DFT results

| Compound | Case | Method | Remark | Result |
|---|---|---|---|---|
| aqueous oxidation of the Si-Si bond of Si(GeH3)2(OH)-SiH3 (a cluster model of SiGe) by peracetic acid | reactants plus 3 explicit H2O, etchant conc. 1 M, multistep oxidative route | LC-ωPBE-D3(BJ)/SMD//B3LYP-D4 | this method missed its lab check | largest free energy barrier at 25 °C measured from the reactants or any preceding minimum 109.7 kJ mol⁻¹; log10 of the Eyring rate constant per bond (s⁻¹) at 25 °C and 1 M etchant -6.4 |
| neutral aqueous hydrolysis of Si(OH)<sub>3</sub>–OSi(OH)<sub>3</sub> (a cluster mimicking SiO<sub>2</sub>) at the Si–O bond | +3 explicit H2O, pure H2O, associative | LC-ωPBE-D3(BJ)/SMD//B3LYP-D4 | this method missed its lab check | largest free energy barrier at 25 °C measured from the reactants or any preceding minimum 78.9 kJ mol⁻¹; log10 of the Eyring rate constant per bond (s⁻¹) in pure water at 25 °C -1.0 |
| Si–N bond cleavage by aqueous NH<sub>2</sub>O⁻ in the silicon nitride cluster model Si(OH)<sub>3</sub>-N(SiH<sub>3</sub>)<sub>2</sub> | 1 M etchant, 3 more waters treated explicitly, associative channel | r2SCAN-D4/SMD//B3LYP-D4 | this method missed its lab check; ωB97M-V's Si-N barriers are far below those from measured etch rates | largest free energy barrier at 25 °C measured from the reactants or any preceding minimum 71.0 kJ mol⁻¹; log10 of the Eyring rate constant per bond (s⁻¹) at 25 °C and 1 M etchant 0.4 |
| aqueous cleavage of the Hf-O bond of Hf(OH)3-OZr(OH)3 (a cluster model of doped or mixed HfO2) by H2O2 (keeping its O-O bond) | with 3 extra explicit water molecules and 1 M etchant, route where the new group first attaches to the metal | LC-ωPBE-D3(BJ)/SMD//B3LYP-D4 | this method missed its lab check; the metal has fewer neighbors than in many solids, so may react far more easily than its film; the metal may hold too few waters; ωB97M-V's barriers on metals are below measured ones; forms with a further bridge, which can be much lower, were left out | largest free energy barrier at 25 °C measured from the reactants or any preceding minimum 56.1 kJ mol⁻¹; log10 of the Eyring rate constant per bond (s⁻¹) at 25 °C and 1 M etchant 3.0 |
| aqueous oxidation of the Si-As bond of Si(OH)3-AsH2 (a cluster model of arsenic-doped silicon) by H2O2 | 3 additional explicit water molecules, 1 M etchant, stepwise oxidation, alternative to the lowest pathway found | PBE0-D3(BJ)/SMD//B3LYP-D4 | this method missed its lab check | largest free energy barrier at 25 °C measured from the reactants or any preceding minimum 98.6 kJ mol⁻¹ |
| wet-etch step in which aqueous F⁻ breaks the Ge-O bond of the GeO<sub>2</sub> cluster model Ge(OH)<sub>3</sub>-OGe(OH)<sub>3</sub> | 1 M etchant, 3 more waters treated explicitly, associative channel | ωB97M-V/C-PCM//B3LYP-D4 | this method missed its lab check | largest free energy barrier at 25 °C measured from the reactants or any preceding minimum 62.3 kJ mol⁻¹; log10 of the Eyring rate constant per bond (s⁻¹) at 25 °C and 1 M etchant 1.9 |
| aqueous cleavage of the Si-O bond of Si(C2H5)(OH)2-OSiH3 (a cluster model of a low-k film or a silane's monolayer) by H3PO4 | 1 M etchant, 3 more waters treated explicitly, associative channel | LC-ωPBE-D3(BJ)/SMD//B3LYP-D4 | this method missed its lab check | largest free energy barrier at 25 °C measured from the reactants or any preceding minimum 76.8 kJ mol⁻¹; log10 of the Eyring rate constant per bond (s⁻¹) at 25 °C and 1 M etchant -0.7 |
| aqueous cleavage of the Si-N bond of Si(NH2)2F-NHSiH3 (a cluster model of silicon nitride) by acetic acid | 1 M etchant, 3 more waters treated explicitly, associative channel | LC-ωPBE-D3(BJ)/SMD//B3LYP-D4 | this method missed its lab check; probably overstates the barrier, as another protonated group would leave first; ωB97M-V's Si-N barriers are far below those from measured etch rates | largest free energy barrier at 25 °C measured from the reactants or any preceding minimum 52.5 kJ mol⁻¹; log10 of the Eyring rate constant per bond (s⁻¹) at 25 °C and 1 M etchant 3.6 |
| Ti–O bond cleavage in TiF<sub>3</sub>-OTi(OH)<sub>3</sub> (a cluster model of TiO<sub>2</sub>) by HF<sub>2</sub>⁻ in aqueous solution | with 3 extra explicit water molecules and 1 M etchant, route where the new group first attaches to the metal | r2SCAN-D4/SMD//B3LYP-D4 | this method missed its lab check; the metal has fewer neighbors than in many solids, so may react far more easily than its film; the metal may hold too few waters; ωB97M-V's barriers on metals are below measured ones; forms with a further bridge, which can be much lower, were left out | largest free energy barrier at 25 °C measured from the reactants or any preceding minimum 40.7 kJ mol⁻¹; log10 of the Eyring rate constant per bond (s⁻¹) at 25 °C and 1 M etchant 5.7 |
| aqueous cleavage of the Si-N bond of Si(NH2)2-NH in the ring Si(NH2)2NH(SiH2NH) (a cluster model of silicon nitride) by water | in pure water, 3 extra waters treated explicitly, associative pathway other than the most favorable one found | r2SCAN-D4/SMD//B3LYP-D4 | this method missed its lab check; ωB97M-V's Si-N barriers are far below those from measured etch rates | largest free energy barrier at 25 °C measured from the reactants or any preceding minimum 56.3 kJ mol⁻¹ |
| wet chemical oxidation of the Si-Si bond in silicon (cluster model SiH(OH)<sub>2</sub>-SiH<sub>3</sub>) by aqueous HO<sub>2</sub>⁻ | reactants plus 3 explicit H2O, etchant conc. 1 M, multistep oxidative route | r2SCAN-D4/SMD//B3LYP-D4 | this method missed its lab check | largest free energy barrier at 25 °C measured from the reactants or any preceding minimum 29.1 kJ mol⁻¹; log10 of the Eyring rate constant per bond (s⁻¹) at 25 °C and 1 M etchant 7.7 |
| NH<sub>3</sub>-aided aqueous reaction of water with the SiO<sub>2</sub> model cluster Si(OH)<sub>2</sub>F-OSiH<sub>3</sub> that breaks the Si–O bond | 1 M etchant, 3 more waters treated explicitly, associative channel | LC-ωPBE-D3(BJ)/SMD//B3LYP-D4 | this method missed its lab check | largest free energy barrier at 25 °C measured from the reactants or any preceding minimum 45.6 kJ mol⁻¹; log10 of the Eyring rate constant per bond (s⁻¹) at 25 °C and 1 M etchant 4.8 |